First-principles data

According to r2SCAN on HSE06 geometries, the V_N-Mg_B complex in zincblende BN (charge -1, spin 1/2, about Cs symmetry, nucleus: N with 4 B at 1.55 to 1.57 Å, 3.85 Å from the atom with the most spin, mean of 2 alike) has a quadrupole coupling eQVzz/h of ¹⁴N of -0.12 MHz and a net spin on the atom (in its Voronoi cell) of 0.006 electrons.